Al2 Rh3 Y1 (#191) by BEEF-vdW → electronic density of states near the Fermi level (within about 0.2 eV) 0.561 states/eV per atom